pristine Ir(111), surface Ir atom (bonded to 9 Ir, and to Si of the adsorbate; 0.1 Å above the adsorbate-free surface's top heavy atom) beside reacted SiH3 (split into SiH (on Ir) and 2 × H (on Ir)), surface concentration Γ = 0.98 nm⁻² / r²SCAN ΔSCF on r²SCAN+rVV10 geometries (remark: its lab check passed, but had no case like this; other products may be lower) / BE(Ir 4f7/2) relative to the Fermi edge with single-line experimental calibration 60.44 eV / Ir 4f7/2 chemical shift referenced to the substrate's own Ir 4f7/2 line -0.37 eV / Ir 4f7/2 XPS shift due to initial-state effects, measured from the substrate's own peak -0.51 eV / Ir 4f7/2 XPS shift due to final-state effects, measured from the substrate's own peak 0.14 eV